## RbNaCdSe<sub>2</sub> (Cccm)
mTASK results
electron effective mass: 0.39 electron masses